Simulation summary

HISS gives neutral antisite Sn on the S sublattice (site 2 of 6) in SnHfS3Te (space group Cm) (24-atom supercell) a DOS within ~0.4 eV of E_F of 0.047 states/eV per atom.

PBEsol gives In3Au4Sb3Bi2 (space group Cm) a lattice parameter along the a axis of 8.026 Å, a b lattice parameter of 4.669 Å and a length of lattice vector c of 16.54 Å.

PBEsol predicts that RuIrCuAl (space group P4mm) has an elastic Debye temperature θ_D of 404.6 K.

MS0 predicts that a (11-20)-oriented film of ScYRb2S4 (about 8 Å thick, with potassium in place of the outermost rubidium) has a CBM depth below vacuum of 2.05 eV.

PBEsol gives In3ZnAu2Y2Ca (space group Imm2) a DOS within ~0.4 eV of E_F of 0.420 states/eV per atom and a highest zone-center phonon frequency of the computed cell of 197.9 cm⁻¹.

MS-B86bl predicts that Ag substituting for In in ZrIn6 (space group Fm-3m) (1 in 24) (remark: doubtful: it includes the strain energy of another functional's geometry) has a substitution energy of -0.38 eV.

r2SCAN gives Pd3NiSi4 (space group I4mm) a bulk modulus of 167 GPa.

HSE06 gives Bi2KRbO4 (space group C2) an E_form of -1.30 eV/atom.